Calculated properties

| compound | symmetry | case | functional | defect bond length d_H-As from a single-k-point calculation in the 64-site supercell [Å] |
|---|---|---|---|---|
| cubic BAs | F-43m | H interstitial next to an As antisite on the B site, charge state -1, C_3v symmetry | PBEsol at r2SCAN's lattice | 1.632 |